When AsPTe₃ [Cm, monoclinic] is calculated with rVV10, the VRH shear modulus G is 17.66 GPa, the VRH-averaged elastic modulus E is 43.95 GPa, the highest Γ-point phonon frequency of the simulation cell is 257.5 cm⁻¹, the ΔH_mix relative to As₂Te₃ (C2/m) and P₂Te₃ (C2/m) is 5.305 meV/atom and the polycrystalline Poisson's ratio ν (Hill average) is 0.244.
We ran DFT-r2SCAN on Ga₃P₂As [Pmn2₁, orthorhombic] and found that its VRH shear modulus G is 54.54 GPa, its VRH-averaged elastic modulus E is 134.2 GPa, its polycrystalline Poisson's ratio ν (Hill average) is 0.230, its Vickers hardness predicted by an empirical model is 8.235 GPa and its longitudinal sound velocity vl (polycrystalline) is 5.844 km/s.
When Ag₂Na₂Cl₃Br [P4/mmm, tetragonal] is calculated with PET-MAD-S 1.6 (machine-learned potential), the VRH shear modulus G is 12.75 GPa, the VRH-averaged elastic modulus E is 34.34 GPa, the highest Γ-point phonon frequency of the simulation cell is 207.2 cm⁻¹, the ΔH_mix relative to Na₄Cl₃Br (Pm3̄m) and Ag₄Cl₃Br (Pm3̄m) is -3.832 meV/atom, the polycrystalline Poisson's ratio ν (Hill average) is 0.346 and the longitudinal sound velocity vl (polycrystalline) is 3.640 km/s.
We ran vdW-DF-cx on Cs₄TeSe [P4/mmm, tetragonal] and found that its VRH shear modulus G is 4.04 GPa, its VRH-averaged elastic modulus E is 11.08 GPa, its elastic stiffness c11 is 19.34 GPa, its elastic stiffness c12 is 13.45 GPa and its elastic stiffness c13 is 10.29 GPa.
We ran PET-OMat-S (machine-learned potential) on NiTiSi₄ [R3̄m, rhombohedral] and found that its VRH shear modulus G is 64.20 GPa, its VRH-averaged elastic modulus E is 163.8 GPa, its elastic stiffness c11 is 188.0 GPa, its elastic stiffness c12 is 94.92 GPa, its elastic stiffness c13 is 72.79 GPa and its elastic stiffness c33 is 238.9 GPa.
When Ga₂InBAs₂P₂ [Cm, monoclinic] is calculated with PET-OMat-S (machine-learned potential), the VRH shear modulus G is 42.71 GPa, the VRH-averaged elastic modulus E is 106.8 GPa, the highest Γ-point phonon frequency of the simulation cell is 598.7 cm⁻¹, the ΔH_mix relative to InGa₂BAs₄ (Cm) and InGa₂BP₄ (Cm) is -2.899 meV/atom, the polycrystalline Poisson's ratio ν (Hill average) is 0.250 and the Vickers hardness predicted by an empirical model is 6.450 GPa.
We ran PET-OMat-S (machine-learned potential) on AlGaB₂As₃P [Pm, monoclinic] and found that its VRH shear modulus G is 59.83 GPa, its VRH-averaged elastic modulus E is 146.7 GPa, its highest Γ-point phonon frequency of the simulation cell is 665.6 cm⁻¹, its ΔH_mix relative to GaAlB₂P₄ (Pm) and GaAlB₂As₄ (Pm) is -31.09 meV/atom, its polycrystalline Poisson's ratio ν (Hill average) is 0.226 and its Vickers hardness predicted by an empirical model is 9.034 GPa.
We ran PET-MAD-S 1.6 (machine-learned potential) on Cd₂Au₅Ag [I4/mmm, tetragonal] and found that its VRH shear modulus G is 19.04 GPa, its VRH-averaged elastic modulus E is 53.87 GPa, its elastic stiffness c11 is 125.1 GPa, its elastic stiffness c12 is 89.88 GPa, its elastic stiffness c13 is 97.77 GPa and its elastic stiffness c33 is 123.2 GPa.
When GaMo₂TiC₂ [P6₃/mmc, hexagonal] is calculated with PET-OMAD-S (machine-learned potential), the VRH shear modulus G is 117.5 GPa, the VRH-averaged elastic modulus E is 297.6 GPa, the elastic stiffness c11 is 356.0 GPa, the elastic stiffness c12 is 129.5 GPa, the elastic stiffness c13 is 153.4 GPa and the elastic stiffness c33 is 323.8 GPa.
When Mg2SCl2 [P-3m1] is calculated with rev-vdW-DF2, the VRH shear modulus G is 18.76 GPa, the VRH-averaged elastic modulus E is 47.21 GPa, the elastic stiffness c11 is 97.67 GPa, the elastic stiffness c12 is 24.32 GPa and the elastic stiffness c13 is 11.45 GPa.
When anatase TiO₂ [I4₁/amd, tetragonal] is calculated with DFT-r2SCAN, the VRH shear modulus G is 62.72 GPa, the VRH-averaged elastic modulus E is 170.1 GPa, the elastic stiffness c11 is 370.2 GPa, the elastic stiffness c12 is 150.3 GPa, the elastic stiffness c13 is 150.1 GPa and the elastic stiffness c33 is 207.9 GPa. As measured, TiO2 (rutile, P42/mnm) has a shear modulus of 110 GPa (298 K) and a Young's modulus of 283 GPa (ceramic).
When AlSc₃Mg₂O₈ [R3̄m, rhombohedral] is calculated with MACE-MPA-0 (machine-learned potential), the VRH shear modulus G is 78.43 GPa, the VRH-averaged elastic modulus E is 201.6 GPa, the elastic stiffness c11 is 275.1 GPa, the elastic stiffness c12 is 109.7 GPa, the elastic stiffness c13 is 89.35 GPa and the elastic stiffness c33 is 280.1 GPa.
When InAgSiS₄ [I4̄, tetragonal] is calculated with PET-OMat-S (machine-learned potential), the VRH shear modulus G is 19.41 GPa, the VRH-averaged elastic modulus E is 48.26 GPa, the elastic stiffness c11 is 48.90 GPa, the elastic stiffness c12 is 21.25 GPa, the elastic stiffness c13 is 23.72 GPa and the elastic stiffness c33 is 46.82 GPa.
We ran DFT-PBEsol on GaAlPBi [Pmm2, orthorhombic] and found that its VRH shear modulus G is 29.77 GPa, its VRH-averaged elastic modulus E is 76.34 GPa, its polycrystalline Poisson's ratio ν (Hill average) is 0.282, its longitudinal sound velocity vl (polycrystalline) is 4.229 km/s, its shear sound speed (polycrystalline) is 2.329 km/s and its Debye temperature ΘD from the average sound velocity is 262.7 K.
When InFrS₂ [C2/c, monoclinic] is calculated with PET-MAD-S 1.6+D3(BJ) (machine-learned potential), the VRH shear modulus G is 4.61 GPa, the VRH-averaged elastic modulus E is 12.68 GPa, the polycrystalline Poisson's ratio ν (Hill average) is 0.374, the longitudinal sound velocity vl (polycrystalline) is 2.196 km/s, the shear sound speed (polycrystalline) is 0.985 km/s and the Debye temperature ΘD from the average sound velocity is 101.0 K.
When Ga₂AsPSe₆Te₂ [P1, triclinic] is calculated with PET-MAD-S 1.6 (machine-learned potential) (remark: doubtful: it relaxed to a cell whose proportions differ from the given one's by over 8%), the VRH shear modulus G is 11.85 GPa, the VRH-averaged elastic modulus E is 29.62 GPa, the highest Γ-point phonon frequency of the simulation cell is 401.7 cm⁻¹, the polycrystalline Poisson's ratio ν (Hill average) is 0.249, the longitudinal sound velocity vl (polycrystalline) is 2.758 km/s and the shear sound speed (polycrystalline) is 1.594 km/s.